DFT results

1. Cr3ReO8 (P-3m1): r²SCAN ΔE_f -2.07 eV per atom
2. LuYMnAl3 (P63mc): r²SCAN V/N 19.5 Å3/atom